Simulation summary

crystal, system, theory, remark, result
an isolated pair of neutral Ga and Y atoms, lowest electronic state found, scalar-relativistic r²SCAN, -, highest occupied molecular orbital energy at a separation of 1.3 Å -3.67 eV; highest occupied molecular orbital energy at a separation of 1.4 Å -3.57 eV; highest occupied molecular orbital energy at a separation of 1.5 Å -3.45 eV; highest occupied molecular orbital energy at a separation of 1.6 Å -3.31 eV; highest occupied molecular orbital energy at a separation of 1.8 Å -3.02 eV; highest occupied molecular orbital energy at a separation of 2 Å -3.64 eV
amorphous 4:2:3 indium-gallium-zinc oxide, "O atom (bonded to 1 In, 1 Ga and 1 Zn; 3.85 Å from the defect) at interstitial H (charge -1; as a hydroxyl; nearest metals Zn at 2.5 Å, In at 2.5 Å, In at 2.5 Å, In at 2.7 Å and Zn at 2.9 Å)", r2SCAN, "such values missed their lab check; a learned potential made the glass; it may ionize in a larger cell; metals trap two of the electrons, and in HSE06 such forms are almost never as stable as charge +1", ¹⁷O quadrupolar coupling constant C_Q 3.08 MHz; EFG asymmetry parameter η 0.68